Calculated properties

According to GGA-PBEsol, AuIn$_{3}$ in P6$_{3}$/mmc, No. 194 has a volume per atom of 26.0 Å³ per atom.